r²SCAN gives Mg6Zn5In (#44) an average nearest-neighbor distance around Zn (CN = 12) of 3.038 Å.

LDA predicts that the (110) surface of rocksalt zirconium mononitride (film thickness 9.6 Å) has a DOS within ~0.2 eV of E_F of 0.354 states/eV per atom.